At the r2SCAN meta-GGA level, tetragonal Ga4Pd3Ca2Ge in P-4m2 shows a density of states at the Fermi level of 0.42 per eV per atom. According to r²SCAN+rVV10, orthorhombic Bi4PdRhBa2 in Amm2 has a density of states at the Fermi level of 0.39 per eV per atom.